DFT results

r2SCAN shifted to the HSE06 gap run on Cs4Na2ScGaF12 in #166 finished: refractive index at long wavelengths = 1.49, electronic permittivity = 2.22, refractive index at 589 nm = 1.50, birefringence at long wavelengths = 0.002, birefringence at 589 nm = 0.002, Abbe number = 88
r2SCAN+rVV10 shifted to the HSE06 gap run on CuTiPSe5 in P-1 finished: refractive index at long wavelengths = 3.04, electronic permittivity = 9.26, refractive index at 589 nm = 3.54, birefringence at long wavelengths = 0.323, birefringence at 589 nm = 0.535, onset of direct absorption at 1 per μm = 0.99 eV